Simulation summary

When trigonal C8PbSi7 (P3m1) is calculated with SevenNet-0 (machine-learned potential), the bulk modulus is 176 GPa.

Experimentally, LaO3Y (Pnma) has a static permittivity of 29 (film, La2O3 and Y2O3 combined 1:1). We ran GGA-PBE on trigonal LaO3Y (P3m1) (+1.2% biaxial strain in the (0001) plane) and found that its static dielectric constant is 25.7.